Relaxed structures from a DFT study of these cases:
- a 2-atom Mn cluster on monolayer 1T-HfS2
- a single Mn adatom on monolayer 1T-HfS2
- a 3-atom Mn cluster on monolayer 1T-HfS2
- a 4-atom Mn cluster on monolayer 1T-HfS2
- a 5-atom Mn cluster on monolayer 1T-HfS2
- a 6-atom Mn cluster on monolayer 1T-HfS2

They can include metastable forms and reference structures, such as a clean host or a free molecule. Learned potentials proposed many of the starting structures, and made any amorphous part.

A slab (Hf16Mn3S32, net moment 3 μB), relaxed in r2SCAN+rVV10:
51
Lattice="14.534 0 0 7.267 12.5868 0 0 0 21.4" pbc="T T F"
S 10.916 2.118 1.938
S 3.633 2.102 1.983
S 7.245 2.114 1.965
S 14.54 2.091 1.99
S 5.455 5.256 2.01
S 9.075 5.264 1.998
S 12.711 5.257 2.003
S 16.353 5.253 2.013
S 7.273 8.387 2.039
S 10.882 8.398 2.018
S 14.518 8.386 1.985
S 18.191 8.389 2.005
S 9.09 11.52 2.015
S 12.723 11.533 1.984
S 16.339 11.523 1.968
S 19.994 11.515 1.991
Hf 0.002 0.005 3.433
Hf 7.276 0.043 3.419
Hf 10.891 0.012 3.353
Hf 1.822 3.133 3.431
Hf 5.449 3.142 3.408
Hf 9.086 3.144 3.376
Hf 12.71 3.137 3.415
Hf 5.477 9.429 3.449
Hf 12.68 9.445 3.405
Hf 16.341 9.417 3.351
Hf 10.926 12.586 3.411
Hf 3.636 6.28 3.456
Hf 7.263 6.291 3.466
Hf 10.889 6.277 3.461
Hf 14.521 6.281 3.453
Hf 9.09 9.452 3.493
S 1.82 1.048 4.867
S 5.416 1.035 4.93
S 12.698 1.043 4.854
S 9.178 1.086 4.891
S 3.642 4.178 4.885
S 7.269 4.193 4.945
S 10.888 4.172 4.872
S 14.527 4.185 4.871
S 5.442 7.339 4.904
S 9.087 7.332 4.911
S 12.716 7.356 4.877
S 16.344 7.368 4.867
S 7.255 10.501 4.905
S 10.922 10.497 4.898
S 14.537 10.489 4.905
S 18.147 10.492 4.913
Mn 7.275 2.038 5.939
Mn 16.33 11.569 6.071
Mn 7.994 0.502 8.011

A slab (Hf16Mn3S32, net moment 3 μB), relaxed in r2SCAN+rVV10:
51
Lattice="14.534 0 0 7.267 12.5868 0 0 0 21.4" pbc="T T F"
S 14.511 8.334 1.878
S 18.224 8.358 1.937
S 16.386 11.588 1.886
S 3.623 2.12 2.007
S 10.897 2.127 2.026
S 14.528 2.103 2.046
S 7.277 2.152 1.984
S 5.479 5.245 2.023
S 12.69 5.234 2.029
S 16.362 5.252 2.035
S 7.282 8.368 2.021
S 10.862 8.359 1.983
S 9.064 11.54 2.006
S 19.983 11.53 2.034
S 12.693 11.554 1.966
S 9.082 5.248 2.057
Hf 16.352 9.437 3.199
Hf 7.284 0.035 3.321
Hf 12.704 9.406 3.318
Hf 3.615 0.013 3.407
Hf 10.888 0.033 3.407
Hf 3.671 6.28 3.433
Hf 14.502 6.283 3.406
Hf 5.476 9.412 3.426
Hf 12.719 3.143 3.493
Hf 1.824 3.15 3.474
Hf 5.444 3.158 3.456
Hf 9.072 3.154 3.493
Hf 7.279 6.284 3.51
Hf 10.886 6.298 3.491
Hf 9.072 9.439 3.451
Hf 7.268 12.578 3.471
S 14.563 10.471 4.752
S 1.836 1.035 4.903
S 5.473 1.04 4.917
S 9.055 0.999 4.878
S 12.692 1.029 4.902
S 3.639 4.204 4.91
S 7.259 4.181 4.938
S 10.899 4.196 4.931
S 14.535 4.225 4.904
S 5.433 7.352 4.914
S 9.09 7.356 4.935
S 12.745 7.391 4.874
S 16.353 7.391 4.869
S 7.262 10.477 4.902
S 10.921 10.474 4.909
S 18.13 10.459 4.87
Mn 12.761 11.513 5.999
Mn 16.34 9.453 6.17
Mn 14.496 10.514 7.852

A slab (Hf16Mn3S32, net moment 5 μB), relaxed in r2SCAN+rVV10:
51
Lattice="14.534 0 0 7.267 12.5868 0 0 0 21.4" pbc="T T F"
S 5.516 5.221 1.939
S 16.337 5.21 1.924
S 14.498 8.394 1.924
S 18.219 8.421 1.854
S 16.364 11.607 1.934
S 3.644 2.109 2.05
S 7.307 2.119 2.025
S 10.897 2.13 2.032
S 14.516 2.097 2.038
S 9.112 5.228 2.033
S 12.668 5.216 2.006
S 7.286 8.388 2.007
S 10.89 8.377 2.038
S 19.989 11.554 2.006
S 9.091 11.543 2.059
S 12.733 11.543 2.05
Hf 3.662 6.295 3.223
Hf 16.368 9.463 3.212
Hf 14.482 6.261 3.324
Hf 7.284 0.036 3.449
Hf 10.891 0.036 3.431
Hf 5.49 3.144 3.446
Hf 16.314 3.137 3.427
Hf 7.292 6.268 3.432
Hf 5.461 9.444 3.387
Hf 12.688 9.415 3.428
Hf 3.636 0.003 3.494
Hf 12.7 3.131 3.499
Hf 9.089 3.151 3.523
Hf 10.88 6.288 3.502
Hf 9.064 9.436 3.485
Hf 21.787 12.571 3.482
S 16.357 7.348 4.765
S 9.086 1.02 4.933
S 12.693 1.034 4.923
S 1.802 1.063 4.907
S 5.466 1.057 4.903
S 3.636 4.239 4.879
S 7.241 4.213 4.933
S 14.539 4.239 4.878
S 5.412 7.329 4.87
S 9.06 7.33 4.924
S 12.761 7.327 4.879
S 7.23 10.467 4.911
S 10.908 10.469 4.908
S 14.575 10.468 4.879
S 18.135 10.461 4.867
S 10.901 4.197 4.959
Mn 18.139 6.307 6.142
Mn 16.346 9.409 6.149
Mn 17.221 7.839 8.11

A slab (Hf16Mn3S32, net moment 2.5 μB), relaxed in r2SCAN+rVV10:
51
Lattice="14.534 0 0 7.267 12.5868 0 0 0 21.4" pbc="T T F"
S 3.604 2.096 1.947
S 12.69 11.512 1.917
S 7.269 2.086 1.993
S 10.897 2.094 1.982
S 14.524 2.086 2.002
S 5.475 5.257 1.999
S 9.074 5.268 2.008
S 12.703 5.251 2.02
S 16.346 5.251 1.988
S 7.285 8.404 2.033
S 10.896 8.389 2.021
S 14.513 8.388 1.99
S 18.194 8.399 1.994
S 9.078 11.523 2.004
S 16.326 11.543 1.986
S 20.016 11.51 1.981
Hf 5.417 3.125 3.345
Hf 9.105 3.185 3.346
Hf 18.223 12.537 3.334
Hf 16.348 3.147 3.415
Hf 14.533 6.306 3.438
Hf 18.16 6.285 3.425
Hf 7.27 6.358 3.446
Hf 16.354 9.426 3.362
Hf 14.43 12.532 3.393
Hf 10.913 12.577 3.405
Hf 0.033 0.003 3.464
Hf 12.727 3.151 3.453
Hf 10.919 6.315 3.481
Hf 5.467 9.436 3.488
Hf 9.131 9.465 3.471
Hf 12.704 9.453 3.455
S 9.091 1.036 4.895
S 12.689 1.028 4.857
S 1.838 1.055 4.882
S 5.373 1.159 4.927
S 3.64 4.193 4.853
S 7.27 4.187 4.919
S 10.874 4.17 4.878
S 14.537 4.194 4.876
S 5.447 7.334 4.902
S 9.081 7.338 4.911
S 16.364 7.345 4.86
S 12.73 7.357 4.915
S 7.268 10.499 4.909
S 18.153 10.512 4.867
S 14.63 10.416 4.968
S 10.878 10.49 4.974
Mn 12.791 11.596 5.587
Mn 7.238 2.168 6.221
Mn 15.233 12.27 6.59

A slab (Hf16Mn3S32, net moment 1.4 μB), relaxed in r2SCAN+rVV10:
51
Lattice="14.534 0 0 7.267 12.5868 0 0 0 21.4" pbc="T T F"
S 5.417 5.214 1.932
S 9.134 5.189 1.922
S 7.262 8.447 1.889
S 19.98 11.604 1.937
S 3.612 2.102 2.043
S 10.914 2.089 2.047
S 12.74 5.189 2.019
S 16.304 5.2 1.983
S 10.907 8.385 1.988
S 14.535 8.384 2.01
S 18.169 8.407 1.962
S 9.086 11.582 1.993
S 12.721 11.562 2.024
S 16.345 11.572 2.018
S 7.269 2.124 2.068
S 14.534 2.096 2.052
Hf 7.304 6.301 3.142
Hf 18.083 6.273 3.318
Hf 9.08 9.482 3.346
Hf 19.978 9.559 3.349
Hf 10.955 6.258 3.39
Hf 12.726 9.449 3.433
Hf 16.375 9.465 3.405
Hf 5.404 3.134 3.456
Hf 9.14 3.107 3.459
Hf 12.73 3.087 3.503
Hf 16.324 3.117 3.51
Hf 14.526 6.296 3.467
Hf 10.895 12.575 3.477
Hf 14.542 12.582 3.481
Hf 18.185 12.561 3.507
Hf 21.779 12.577 3.485
S 5.464 7.346 4.777
S 9.052 7.319 4.801
S 1.808 1.028 4.944
S 5.444 1.067 4.911
S 9.091 1.056 4.94
S 10.886 4.222 4.906
S 14.535 4.207 4.929
S 3.637 4.251 4.879
S 7.266 4.298 4.882
S 12.698 7.337 4.879
S 16.377 7.327 4.851
S 7.366 10.41 4.941
S 10.888 10.461 4.869
S 14.531 10.475 4.886
S 12.721 1.067 5.017
S 18.104 10.419 4.954
Mn 20.006 11.443 5.594
Mn 7.286 6.356 6.206
Mn 6.085 8.825 6.649

A slab (Hf16Mn3S32, net moment 3 μB), relaxed in r2SCAN+rVV10:
51
Lattice="14.534 0 0 7.267 12.5868 0 0 0 21.4" pbc="T T F"
S 16.354 5.221 1.937
S 3.642 2.098 1.995
S 7.282 2.103 2.015
S 10.883 2.102 2.015
S 14.526 2.097 1.994
S 9.082 5.247 2.039
S 5.466 5.254 2.001
S 12.7 5.253 1.999
S 7.274 8.379 2.009
S 10.893 8.378 2.008
S 14.527 8.411 1.966
S 18.179 8.41 1.962
S 9.084 11.532 2.011
S 12.721 11.546 1.982
S 16.35 11.522 1.995
S 19.984 11.545 1.982
Hf 3.635 0.013 3.444
Hf 7.291 0 3.401
Hf 14.53 0.011 3.444
Hf 5.432 3.162 3.442
Hf 12.733 3.158 3.437
Hf 16.35 3.168 3.418
Hf 10.901 6.278 3.448
Hf 14.579 6.322 3.377
Hf 18.128 6.325 3.386
Hf 12.719 9.449 3.365
Hf 19.981 9.447 3.373
Hf 18.144 12.577 3.402
Hf 9.085 3.132 3.482
Hf 7.26 6.281 3.454
Hf 9.082 9.446 3.46
Hf 16.361 9.376 3.47
S 5.458 1.046 4.863
S 9.083 1.026 4.892
S 12.71 1.047 4.862
S 1.817 1.058 4.869
S 3.625 4.208 4.865
S 7.255 4.198 4.9
S 10.913 4.199 4.899
S 14.539 4.208 4.861
S 16.345 7.207 4.926
S 9.084 7.346 4.889
S 5.446 7.359 4.933
S 12.724 7.361 4.926
S 7.245 10.484 4.872
S 10.922 10.484 4.868
S 14.515 10.506 4.92
S 18.187 10.514 4.926
Mn 14.608 8.403 5.991
Mn 18.084 8.404 5.954
Mn 16.372 8.552 7.986

A slab (Hf16Mn3S32, net moment 1 μB), relaxed in PBEsol:
51
Lattice="14.3895 0 0 7.1948 12.4617 0 0 0 21.1873" pbc="T T F"
S 7.195 2.102 1.894
S 18.007 8.294 1.924
S 12.57 11.408 1.887
S 16.157 11.444 1.939
S 19.808 11.417 1.927
S 3.6 2.079 1.968
S 10.772 2.095 1.965
S 14.387 2.082 1.969
S 5.405 5.185 1.956
S 8.998 5.198 1.967
S 12.581 5.193 1.985
S 16.185 5.192 1.964
S 7.211 8.303 1.953
S 10.786 8.294 1.96
S 14.368 8.307 1.951
S 9.006 11.424 1.958
Hf 7.112 0.033 3.345
Hf 16.229 9.328 3.3
Hf 18.027 12.434 3.305
Hf 0.028 0.004 3.403
Hf 3.617 0.001 3.403
Hf 1.812 3.112 3.403
Hf 5.416 3.1 3.401
Hf 8.959 3.131 3.413
Hf 12.584 3.11 3.42
Hf 3.609 6.208 3.401
Hf 7.198 6.218 3.401
Hf 10.777 6.232 3.43
Hf 14.391 6.233 3.415
Hf 5.429 9.327 3.405
Hf 12.563 9.348 3.391
Hf 9.006 9.351 3.401
S 12.576 1.012 4.832
S 16.201 7.295 4.825
S 17.975 10.389 4.801
S 1.8 1.036 4.863
S 9.053 0.985 4.92
S 10.772 4.141 4.873
S 3.6 4.16 4.861
S 7.19 4.233 4.909
S 14.388 4.155 4.856
S 5.385 7.284 4.852
S 8.989 7.276 4.867
S 12.593 7.293 4.865
S 14.461 10.347 4.9
S 7.182 10.388 4.852
S 10.743 10.355 4.895
S 5.343 1.083 4.969
Mn 7.204 2.096 5.428
Mn 12.6 11.429 5.399
Mn 14.592 12.338 6.292

A slab (Hf16Mn3S32, net moment 1 μB), relaxed in rev-vdW-DF2:
51
Lattice="14.5171 0 0 7.2586 12.5722 0 0 0 21.3752" pbc="T T F"
S 7.256 2.114 1.929
S 18.169 8.375 1.948
S 12.694 11.509 1.928
S 3.627 2.105 1.979
S 10.862 2.112 2
S 14.51 2.102 1.993
S 5.454 5.236 1.972
S 9.078 5.227 2.001
S 12.69 5.234 2.01
S 16.33 5.24 1.982
S 7.278 8.382 1.977
S 10.89 8.363 1.985
S 14.504 8.372 1.965
S 9.087 11.528 1.983
S 19.981 11.521 1.954
S 16.292 11.552 1.977
Hf 16.37 9.415 3.329
Hf 18.187 12.546 3.33
Hf 0.026 0.01 3.434
Hf 3.644 0.016 3.421
Hf 7.163 0.034 3.407
Hf 1.82 3.149 3.428
Hf 5.461 3.129 3.411
Hf 12.683 3.133 3.45
Hf 3.64 6.268 3.429
Hf 7.272 6.278 3.412
Hf 14.52 6.284 3.442
Hf 5.472 9.414 3.444
Hf 9.091 9.432 3.421
Hf 12.689 9.412 3.414
Hf 9.015 3.129 3.48
Hf 10.871 6.268 3.461
S 18.142 10.479 4.838
S 1.816 1.049 4.892
S 12.691 1.02 4.869
S 3.632 4.202 4.883
S 10.871 4.178 4.918
S 14.518 4.192 4.887
S 5.44 7.345 4.878
S 9.068 7.343 4.895
S 12.708 7.351 4.896
S 16.346 7.354 4.854
S 14.596 10.41 4.933
S 7.259 10.479 4.881
S 10.861 10.46 4.919
S 9.153 0.988 4.984
S 5.351 1.143 5.014
S 7.241 4.276 4.952
Mn 12.748 11.568 5.434
Mn 7.282 2.111 5.52
Mn 14.761 12.412 6.413

A slab (Hf16Mn3S32, net moment 1 μB), relaxed in PBEsol:
51
Lattice="14.3895 0 0 7.1948 12.4617 0 0 0 21.1873" pbc="T T F"
S 7.194 2.1 1.925
S 10.798 2.098 1.929
S 14.371 8.298 1.899
S 18.01 8.294 1.887
S 12.582 11.406 1.95
S 16.192 11.384 1.942
S 3.595 2.074 1.963
S 14.394 2.072 1.967
S 5.394 5.202 1.955
S 8.997 5.207 1.952
S 12.597 5.202 1.959
S 16.192 5.193 1.969
S 7.2 8.309 1.965
S 10.776 8.309 1.957
S 8.99 11.415 1.982
S 19.789 11.396 1.964
Hf 7.203 0.048 3.304
Hf 10.789 0.043 3.309
Hf 3.597 0.005 3.416
Hf 5.382 3.139 3.402
Hf 12.608 3.134 3.403
Hf 16.19 3.13 3.405
Hf 8.996 3.155 3.404
Hf 7.187 6.238 3.398
Hf 10.805 6.237 3.403
Hf 14.4 6.247 3.403
Hf 17.981 6.258 3.401
Hf 5.384 9.305 3.414
Hf 8.979 9.335 3.43
Hf 12.568 9.325 3.378
Hf 16.19 9.257 3.351
Hf 21.575 12.457 3.414
S 5.425 1.038 4.825
S 8.991 1.028 4.804
S 12.563 1.039 4.832
S 1.799 1.035 4.855
S 7.202 4.14 4.851
S 10.789 4.142 4.854
S 3.604 4.154 4.861
S 14.388 4.152 4.864
S 5.46 7.227 4.908
S 12.539 7.244 4.893
S 8.995 7.261 4.863
S 7.175 10.376 4.871
S 10.813 10.375 4.86
S 14.393 10.464 4.902
S 17.978 10.471 4.928
S 16.202 7.199 4.973
Mn 14.402 8.308 5.402
Mn 18.006 8.315 5.427
Mn 16.183 9.586 6.286

A slab (Hf16Mn3S32, net moment 2.8 μB), relaxed in rev-vdW-DF2:
51
Lattice="14.5171 0 0 7.2586 12.5722 0 0 0 21.3752" pbc="T T F"
S 16.333 5.201 1.892
S 14.497 8.408 1.927
S 18.17 8.408 1.922
S 3.646 2.083 1.971
S 7.28 2.107 1.988
S 10.866 2.105 1.99
S 14.501 2.082 1.97
S 5.485 5.249 1.973
S 12.662 5.249 1.973
S 9.073 5.263 2.048
S 7.272 8.373 2.022
S 10.874 8.371 2.021
S 9.073 11.511 2.014
S 12.7 11.528 1.974
S 16.333 11.503 1.968
S 19.965 11.527 1.975
Hf 14.538 6.307 3.332
Hf 18.129 6.313 3.338
Hf 7.283 0.008 3.384
Hf 10.865 0.001 3.388
Hf 14.511 0.006 3.449
Hf 12.714 3.15 3.427
Hf 5.431 3.154 3.429
Hf 16.332 3.157 3.387
Hf 12.708 9.434 3.384
Hf 16.337 9.356 3.446
Hf 19.951 9.432 3.392
Hf 3.633 0.008 3.45
Hf 9.074 3.144 3.483
Hf 7.247 6.286 3.486
Hf 10.893 6.282 3.485
Hf 9.071 9.438 3.488
S 3.62 4.208 4.847
S 14.525 4.208 4.845
S 9.072 1.03 4.894
S 1.814 1.067 4.875
S 5.462 1.05 4.87
S 12.686 1.05 4.871
S 7.239 4.185 4.919
S 10.907 4.185 4.919
S 16.33 7.134 4.853
S 9.073 7.34 4.934
S 7.225 10.476 4.904
S 10.921 10.476 4.901
S 14.515 10.519 4.926
S 18.148 10.521 4.93
S 5.413 7.346 4.964
S 12.737 7.348 4.961
Mn 17.964 8.408 5.733
Mn 14.704 8.412 5.762
Mn 16.362 8.628 7.641

A slab (Hf16Mn4S32, net moment 2 μB), relaxed in r2SCAN+rVV10:
52
Lattice="14.534 0 0 7.267 12.5868 0 0 0 21.4" pbc="T T F"
S 10.956 8.32 1.839
S 7.168 8.337 1.899
S 9.05 11.624 1.851
S 12.788 11.582 1.879
S 7.293 2.124 2.012
S 3.625 2.172 1.989
S 5.401 5.236 2.038
S 9.08 5.246 2.028
S 14.6 8.349 1.983
S 18.136 8.358 2.043
S 16.387 11.545 2.016
S 19.986 11.532 2.037
S 10.928 2.112 2.081
S 14.557 2.141 2.068
S 12.766 5.239 2.064
S 16.36 5.249 2.084
Hf 9.066 9.429 3.031
Hf 3.677 0.022 3.295
Hf 12.758 9.462 3.271
Hf 7.268 0 3.427
Hf 14.524 0.028 3.4
Hf 7.203 6.243 3.415
Hf 10.921 6.268 3.393
Hf 19.906 9.408 3.423
Hf 5.444 3.112 3.462
Hf 9.067 3.133 3.481
Hf 1.841 3.17 3.522
Hf 14.565 6.301 3.522
Hf 18.144 6.28 3.55
Hf 16.317 9.454 3.47
Hf 18.147 12.582 3.488
Hf 12.727 3.151 3.551
S 10.803 10.421 4.616
S 9.078 7.434 4.81
S 7.35 10.436 4.82
S 1.863 0.97 4.926
S 5.428 1.037 4.927
S 9.06 1.037 4.927
S 12.75 1.012 4.922
S 7.262 4.214 4.911
S 10.884 4.246 4.917
S 5.482 7.359 4.917
S 12.667 7.427 4.914
S 14.499 10.475 4.927
S 18.179 10.477 4.919
S 3.648 4.176 4.971
S 14.54 4.204 4.973
S 16.336 7.363 4.971
Mn 12.608 11.489 5.837
Mn 9.033 9.398 6.25
Mn 11.677 9.074 6.624
Mn 10.009 11.865 6.577

A slab (Hf16Mn4S32, net moment 9.8 μB), relaxed in r2SCAN+rVV10:
52
Lattice="14.534 0 0 7.267 12.5868 0 0 0 21.4" pbc="T T F"
S 14.545 2.057 1.919
S 12.687 5.273 1.918
S 16.39 5.266 1.927
S 3.669 2.083 1.992
S 7.275 2.081 2.043
S 10.879 2.085 1.991
S 5.472 5.223 2
S 9.072 5.223 1.999
S 7.269 8.393 2.023
S 10.923 8.42 1.992
S 14.538 8.429 1.99
S 18.161 8.422 2
S 9.12 11.543 1.993
S 19.96 11.537 2
S 12.741 11.551 2.042
S 16.34 11.553 2.042
Hf 16.342 3.143 3.322
Hf 12.728 3.152 3.322
Hf 14.527 6.287 3.319
Hf 3.659 6.309 3.358
Hf 10.871 6.309 3.356
Hf 7.265 12.553 3.357
Hf 7.266 0 3.538
Hf 10.879 0 3.458
Hf 5.467 3.126 3.457
Hf 9.072 3.128 3.459
Hf 7.267 6.29 3.461
Hf 9.085 9.441 3.452
Hf 19.982 9.441 3.463
Hf 12.718 9.464 3.458
Hf 16.341 9.466 3.456
Hf 10.921 12.576 3.458
S 14.533 4.196 4.81
S 1.79 1.064 4.904
S 5.424 1.057 4.94
S 9.096 1.056 4.942
S 12.736 1.068 4.903
S 3.603 4.203 4.903
S 7.262 4.19 4.907
S 10.927 4.202 4.902
S 5.422 7.325 4.885
S 9.099 7.33 4.881
S 12.718 7.311 4.903
S 16.341 7.312 4.902
S 7.264 10.508 4.881
S 10.891 10.483 4.908
S 14.528 10.463 4.939
S 18.158 10.487 4.906
Mn 14.529 2.111 6.142
Mn 12.725 5.234 6.146
Mn 16.326 5.23 6.142
Mn 14.525 4.189 7.885

A slab (Hf16Mn4S32, net moment 8 μB), relaxed in r2SCAN+rVV10:
52
Lattice="14.534 0 0 7.267 12.5868 0 0 0 21.4" pbc="T T F"
S 3.628 2.073 1.953
S 7.296 2.103 2.004
S 14.511 2.102 2.017
S 5.471 5.241 1.961
S 9.109 5.226 2.005
S 12.709 5.223 2.017
S 16.325 5.23 1.952
S 7.301 8.411 1.958
S 10.9 8.377 2.013
S 14.509 8.399 1.953
S 18.175 8.411 1.961
S 9.072 11.545 2.013
S 12.729 11.545 2.003
S 16.37 11.56 2.004
S 19.98 11.569 2.005
S 10.916 2.107 2.056
Hf 18.133 6.273 3.306
Hf 1.808 3.122 3.387
Hf 5.435 3.111 3.358
Hf 7.302 6.301 3.36
Hf 14.509 6.298 3.387
Hf 9.093 9.446 3.443
Hf 12.713 9.44 3.433
Hf 16.312 9.445 3.358
Hf 5.474 9.466 3.36
Hf 10.898 12.583 3.434
Hf 0.005 0.007 3.474
Hf 10.903 0.021 3.484
Hf 9.104 3.138 3.484
Hf 12.716 3.146 3.505
Hf 10.909 6.294 3.474
Hf 14.526 12.582 3.452
S 9.074 1.044 4.92
S 12.723 1.039 4.935
S 1.824 1.069 4.892
S 5.443 1.071 4.876
S 3.648 4.178 4.886
S 7.251 4.203 4.919
S 10.895 4.205 4.935
S 5.455 7.345 4.867
S 9.051 7.331 4.884
S 12.738 7.339 4.892
S 16.342 7.363 4.886
S 7.241 10.466 4.884
S 10.899 10.488 4.882
S 14.549 10.471 4.875
S 18.166 10.471 4.919
S 14.552 4.206 4.956
Mn 16.386 5.265 6.109
Mn 5.474 5.26 6.158
Mn 18.193 8.404 6.157
Mn 3.64 6.297 7.871

A slab (Hf16Mn4S32, net moment 10 μB), relaxed in r2SCAN+rVV10:
52
Lattice="14.534 0 0 7.267 12.5868 0 0 0 21.4" pbc="T T F"
S 3.579 2.138 1.861
S 7.341 2.14 1.864
S 5.463 5.334 1.934
S 12.725 11.47 1.861
S 16.434 11.504 1.934
S 10.924 2.096 2.046
S 9.094 5.266 2.047
S 16.359 5.263 2.047
S 7.25 8.411 2.04
S 14.554 8.388 2.048
S 18.205 8.413 2.039
S 9.013 11.497 1.951
S 19.993 11.513 2.04
S 14.523 2.092 2.054
S 12.722 5.247 2.09
S 10.89 8.384 2.054
Hf 5.451 3.185 3.182
Hf 10.87 12.569 3.186
Hf 14.567 12.568 3.183
Hf 9.092 3.152 3.425
Hf 16.333 3.155 3.421
Hf 12.715 9.421 3.422
Hf 12.707 3.138 3.519
Hf 7.253 6.323 3.466
Hf 10.889 6.29 3.518
Hf 14.535 6.294 3.518
Hf 18.18 6.33 3.46
Hf 5.449 9.44 3.536
Hf 9.046 9.426 3.463
Hf 16.388 9.433 3.46
Hf 18.186 12.56 3.465
Hf 21.77 12.561 3.463
S 5.453 1.051 4.678
S 1.872 1.023 4.875
S 9.019 1.015 4.881
S 12.709 1.019 4.933
S 3.682 4.162 4.874
S 7.205 4.156 4.881
S 10.861 4.173 4.939
S 14.561 4.172 4.932
S 9.054 7.35 4.933
S 12.711 7.377 4.932
S 16.366 7.351 4.924
S 10.906 10.549 4.875
S 14.529 10.548 4.875
S 5.442 7.315 4.951
S 7.281 10.497 4.953
S 18.139 10.496 4.951
Mn 3.701 0.039 6.151
Mn 7.177 0.038 6.164
Mn 5.438 3.05 6.165
Mn 5.429 1.037 7.957

A slab (Hf16Mn4S32, net moment 2 μB), relaxed in r2SCAN+rVV10:
52
Lattice="14.534 0 0 7.267 12.5868 0 0 0 21.4" pbc="T T F"
S 10.959 8.314 1.839
S 9.046 11.627 1.839
S 7.163 8.331 1.893
S 12.789 11.58 1.872
S 7.293 2.116 2.015
S 3.617 2.163 1.996
S 5.399 5.225 2.044
S 9.079 5.243 2.029
S 14.582 8.345 1.995
S 18.125 8.357 2.044
S 19.981 11.534 2.029
S 16.379 11.55 2.014
S 10.927 2.113 2.075
S 14.556 2.143 2.071
S 12.767 5.241 2.07
S 16.349 5.243 2.091
Hf 9.073 9.434 3.005
Hf 3.701 0.008 3.297
Hf 12.758 9.494 3.297
Hf 14.528 0.026 3.393
Hf 7.203 6.241 3.414
Hf 10.92 6.274 3.393
Hf 19.907 9.411 3.414
Hf 5.458 3.082 3.464
Hf 9.071 3.131 3.482
Hf 1.847 3.17 3.532
Hf 12.726 3.151 3.546
Hf 14.568 6.309 3.531
Hf 18.151 6.284 3.546
Hf 16.299 9.479 3.464
Hf 14.525 12.581 3.459
Hf 18.148 12.584 3.481
S 10.774 10.416 4.614
S 9.077 7.439 4.805
S 7.347 10.435 4.805
S 1.87 0.954 4.92
S 5.427 1.043 4.942
S 9.069 1.04 4.931
S 12.755 1.012 4.917
S 7.266 4.214 4.91
S 10.888 4.247 4.917
S 5.481 7.36 4.911
S 12.662 7.435 4.919
S 14.517 10.472 4.941
S 18.183 10.479 4.91
S 3.655 4.178 4.966
S 14.547 4.204 4.977
S 16.346 7.369 4.966
Mn 12.601 11.472 5.758
Mn 9.054 9.423 6.227
Mn 11.7 9.079 6.644
Mn 10.083 11.886 6.648

A slab (Hf16Mn4S32, net moment 2 μB), relaxed in r2SCAN+rVV10:
52
Lattice="14.534 0 0 7.267 12.5868 0 0 0 21.4" pbc="T T F"
S 8.989 11.526 1.839
S 12.812 11.527 1.838
S 3.632 2.219 1.893
S 10.9 8.306 1.873
S 7.264 2.104 2.028
S 14.536 2.104 2.029
S 9.08 5.212 2.015
S 12.721 5.211 2.016
S 5.441 5.298 2.043
S 16.358 5.298 2.045
S 7.203 8.372 1.995
S 14.599 8.372 1.995
S 10.9 2.068 2.073
S 18.167 8.393 2.091
S 16.379 11.496 2.069
S 19.956 11.497 2.07
Hf 3.632 0.014 3.007
Hf 9.11 9.378 3.298
Hf 12.692 9.379 3.294
Hf 5.463 3.228 3.415
Hf 16.338 3.227 3.417
Hf 14.56 12.579 3.391
Hf 21.771 12.579 3.39
Hf 9.09 3.165 3.479
Hf 12.708 3.166 3.482
Hf 7.326 6.319 3.463
Hf 10.901 6.305 3.464
Hf 14.475 6.318 3.465
Hf 18.167 6.313 3.545
Hf 5.444 9.401 3.531
Hf 16.355 9.404 3.533
Hf 18.164 12.578 3.545
S 10.903 10.635 4.614
S 1.905 1.006 4.805
S 5.366 1.006 4.805
S 9.034 1.034 4.916
S 12.769 1.033 4.917
S 3.635 4.161 4.912
S 7.251 4.186 4.91
S 10.901 4.212 4.931
S 14.551 4.187 4.911
S 9.077 7.365 4.942
S 12.725 7.369 4.942
S 7.375 10.491 4.917
S 14.428 10.491 4.917
S 5.476 7.333 4.965
S 16.326 7.333 4.966
S 18.168 10.474 4.976
Mn 10.898 8.526 5.756
Mn 3.635 0.033 6.228
Mn 9.28 10.5 6.643
Mn 12.519 10.5 6.643

A slab (Hf16Mn4S32, net moment 8.5 μB), relaxed in r2SCAN+rVV10:
52
Lattice="14.534 0 0 7.267 12.5868 0 0 0 21.4" pbc="T T F"
S 3.629 2.07 1.947
S 7.288 8.403 1.945
S 14.508 8.401 1.947
S 7.291 2.1 2.014
S 14.511 2.096 2.016
S 5.467 5.236 1.959
S 9.097 5.223 2.013
S 12.705 5.226 2.016
S 16.328 5.231 1.961
S 10.902 8.377 2.006
S 18.168 8.409 1.959
S 9.072 11.546 2.006
S 12.727 11.543 2.004
S 16.364 11.558 2.014
S 19.973 11.56 2.013
S 10.902 2.099 2.056
Hf 18.158 6.288 3.323
Hf 1.826 3.13 3.385
Hf 5.433 3.127 3.366
Hf 7.283 6.311 3.368
Hf 14.524 6.31 3.385
Hf 5.474 9.445 3.368
Hf 9.089 9.443 3.431
Hf 12.714 9.443 3.434
Hf 16.325 9.434 3.367
Hf 10.901 12.583 3.433
Hf 0.006 0 3.466
Hf 10.9 0.009 3.486
Hf 9.091 3.143 3.486
Hf 12.722 3.149 3.488
Hf 10.903 6.299 3.466
Hf 14.528 12.583 3.458
S 9.076 1.044 4.92
S 12.725 1.045 4.922
S 1.827 1.074 4.884
S 5.443 1.076 4.877
S 3.638 4.183 4.89
S 7.244 4.21 4.933
S 10.901 4.205 4.922
S 14.551 4.206 4.944
S 5.457 7.347 4.884
S 9.056 7.34 4.878
S 12.744 7.339 4.884
S 16.342 7.353 4.89
S 7.251 10.466 4.878
S 10.9 10.489 4.882
S 14.554 10.47 4.877
S 18.169 10.461 4.933
Mn 16.369 5.255 6.129
Mn 5.436 5.252 6.171
Mn 18.167 8.376 6.171
Mn 18.145 6.281 7.872
